First-principles data

the reaction HCOOH* → HCOO* + H* on Ir(111) precovered with 3.1 acac per nm², 1.61 nm² cell, acac: acetylacetonate | RPBE//rev-vdW-DF2 (remark: the layer has a lower arrangement that the search missed; counts from the reactant's rearranged layer; the top may be too high, as its layer is in a higher form than the reactant's; the search may have missed a lower arrangement of the layer; it binds differently on the clean surface; the clean surface's cell may differ in width) | energy of the transition state less that on the clean surface, both relative to the gas: 1.34 eV